Compound  Space group  Case  Functional  Lowest optical phonon at the zone centre (negative if imaginary) [cm⁻¹]
InCl  P63/mmc  -  HSE06  -73.65
trigonal In4P2AsSb  P3m1  (0001)-plane biaxial strain: -1%  PBEsol  28.51
cubic Zr3N4  -  (001)-plane biaxial strain: -1%  PBEsol  145.8
trigonal Fe5Ge  P-3m1  -  HSE06  131.6